Simulation summary

Zr2Sc4VTe2 (Amm2)
functional: GGA-PBE
remark: doubtful: it includes the strain energy of another functional's geometry
energy of mixing from Zr6VTe2 and Sc6VTe2 in the P-62m structure: -29.15 meV/atom